DFT results

With r2SCAN meta-GGA, we obtain for tetragonal Cu2MgSiSe4 in I-42m, no. 121 a Cu phonon band center of 117 cm^-1, a Mg phonon band center of 234 cm^-1, a Si phonon band center of 352 cm^-1 and a Se phonon band center of 157 cm^-1.
With r2SCAN meta-GGA, we obtain for triclinic CrV3Se6 (chromium vanadium selenide) in P-1, no. 2 a Cr phonon band center of 187 cm^-1, a V phonon band center of 181 cm^-1 and a Se phonon band center of 149 cm^-1.
With r2SCAN+rVV10, we obtain for ScSiTe3 in P-31m a Sc phonon band center of 186 cm^-1, a Si phonon band center of 336 cm^-1 and a Te phonon band center of 101 cm^-1.
Calculations on Ag2InGaTe2Se2 in C2 with r2SCAN+rVV10 yield an Ag phonon band center of 75 cm^-1, an In phonon band center of 119 cm^-1, a Ga phonon band center of 166 cm^-1, a Te phonon band center of 114 cm^-1 and a Se phonon band center of 145 cm^-1.